Simulation summary

[PBEsol] PbNbF6 in Fm-3m: volume per atom = 21.6 Å³ per atom
[HSE06] HfGe2Si3N8 in C2/m, monoclinic, In atom occupying a Si lattice site (6-fold site), 1 in 6 (remark: doubtful): calculated width of the largest electronic gap close to E_F = 1.624 eV, total magnetization of the cell = 1 μB, max. atomic spin moment m_s = 0.199 μB